r²SCAN predicts that NiRh3Ge4 (space group Pm) has an optical reflectivity R at 450 nm of 48 %, an optical reflectivity R at 550 nm of 51 %, an optical reflectivity R at 633 nm of 51 % and an optical reflectivity R at 650 nm of 51 %.
r²SCAN gives Ti2TaPt5 (space group Ibam) an optical reflectivity R at 450 nm of 54 %, an optical reflectivity R at 550 nm of 51 %, an optical reflectivity R at 633 nm of 51 % and an optical reflectivity R at 650 nm of 51 %.